Simulation summary

H solute atom at a CSL interface of Cu(111) and Ru(0001), energetically preferred site, coverage of one solute per 0.72 nm², surface cells matched 13:12, misorientation 16.1°, Ru in-plane strains -2.7% and -2.7% / r2SCAN (remark: an idealized interface, with no sites tried inside the Ru) / smallest H-Ru spacing around the H solute: 1.90 angstrom / smallest H-Cu spacing around the H solute: 1.99 angstrom / H solute charge from Bader analysis: -0.25 e / V$_{Vor}$(H solute): 7.8 Å^3
H at the (21-31) twin boundary in hcp Ru, most stable site, one solute atom per 0.93 nm² / r2SCAN / smallest H-Ru spacing around the H solute: 1.87 angstrom / H solute charge from Bader analysis: -0.21 e / V$_{Vor}$(H solute): 9.8 Å^3